Computed values

Within PBEsol, the (0001) surface of corundum-type In2O3 in R-3c (4.9 Å film) is found to have a surface energy of 1.25 J/m2.
Within PBE, the rocksalt TiN(001) surface (4.2-Å-thick slab) is found to have a surface energy of 1.32 J/m2.
the InGa2Al2As5(100) surface in I-4m2, no. 119 (4.1-Å-thick slab) was studied in revPBE+D3(BJ) (remark: doubtful: it includes the strain energy of another functional's geometry), where its surface energy equals 0.82 J/m2.
Within r²SCAN, the (111) surface of PbF2 in Fm-3m (17.0 Å film) (remark: doubtful: it includes the strain energy of another functional's geometry) is found to have a surface energy of 0.25 J/m2.